{"formula": "tantalum orthoborate (TaBO4)", "sg": "#141", "case": "p-type carriers", "xc": "HSE06 + spin-orbit coupling", "maximum S²σ/τ at 300 K [×10¹⁰ W/(m K² s)]": 9.6, "maximum S²σ/τ at 600 K [×10¹⁰ W/(m K² s)]": 24, "maximum S²σ/τ at 900 K [×10¹⁰ W/(m K² s)]": 43}